Calculated properties

Within transition-state theory on ωB97M-V//r2SCAN+rVV10, the etch step (*O)Si(CH3)3 + HF(g) + MeOH(g) → (*O)SiF(CH3)2 + CH3OH(g) + CH4(g) (HF replacing CH3, with MeOH as the proton's relay) on tetragonal α-cristobalite SiO2(101) slab covered by 2.4 OSi(CH3)3 and 2.4 OH per nm² (surface area of 1.63 nm² per cell) (remark: r2SCAN+rVV10 missed its lab check on barriers) is found to have a log10 of the unimolecular rate constant in s⁻¹ at 25 °C, adsorbed state to transition state of -25.8, a log10 of the unimolecular rate constant in s⁻¹ at 250 °C, adsorbed state to transition state of -9.6 and a log10 of the unimolecular rate constant in s⁻¹ at 600 °C, adsorbed state to transition state of -0.9.
The etch step (*N)3SiF + HCl(g) → (*N)2SiClF + *NH (HCl breaking the Si-N back bond) on NH2/NH-terminated a-Si3N4 (4.3 NH2 nm⁻², 4.3 NH nm⁻²) (cleavage of the 1.74 Å bond of the Si initially coordinated by F at 1.61 Å and N at 1.74, 1.74 and 1.75 Å, cell area 1.16 nm²) was studied in transition-state theory on r2SCAN+rVV10 (remark: this method missed its lab check on barriers; a higher saddle may lie on the way; a proton is already shared or passed in the adsorbed state; its edge-sharing tetrahedra may be unusually reactive; one patch of a glass that a learned potential made; one site of one small amorphous model; the saddle covers only a later part of the step; the surface is metastable, as it has a lower form), where its common logarithm of the rate coefficient in s⁻¹ for crossing the barrier from the adsorbed state at 25 °C equals -26.0, its common logarithm of the rate coefficient in s⁻¹ for crossing the barrier from the adsorbed state at 250 °C equals -9.4 and its common logarithm of the rate coefficient in s⁻¹ for crossing the barrier from the adsorbed state at 600 °C equals -0.5.